Simulation summary

[DFT-r2SCAN] Al in place of Si at the WSi₂(110) (tetragonal) / TiN(111) (Ti-terminated) coincidence interface, most open Si site substituted (one solute per 0.71 nm²), 4:9 commensurate cells, misorientation 0.2°, TiN strains 1.2% and 0.4% (remark: not checked against measurements; an idealized interface, with no sites tried inside the TiN): segregation energy from a substitutional site in bulk WSi2 (negative if bound) = 0.14 eV
[DFT-PBEsol] Ru on the W site at the (112)[11̄0] symmetric tilt grain boundary in C11b WSi₂, one solute per 0.82 nm² of boundary area (remark: not checked against measurements): segregation energy from a substitutional site in bulk WSi2 (negative if bound) (most stable site) = -0.37 eV